Simulation summary

crystal & functional & surface energy [J/m²] & clearing potential [eV] & mean surface stress [N/m] & distance to a phase boundary [eV] \\
\hline
Sn-doped Si(001) with +1.9% applied strain in Sb ambient (Δμ_Sb = −0.48 eV) & r2SCAN & 0.777 & -1.11 & 0.0627 & 0.61 \\